Simulation summary

HISS gives a single oxygen vacancy near the interface between (100)-oriented orthorhombic Hf0.5Zr0.5O2 and the amorphous SiO2 beneath it (1.9 Å from interface 1 in a-SiO2, coordinated by 2 Si) (remark: one site in one model; shallow levels aren't counted; the defect moves or rebonds away from this site; a nearby site is lower; a lower state of another sort isn't counted) a stable charge with the Fermi level at the VBM of orthorhombic Hf0.5Zr0.5O2 of 2 e and a stable charge with the Fermi level at the CBM of orthorhombic Hf0.5Zr0.5O2 of 0.00 e.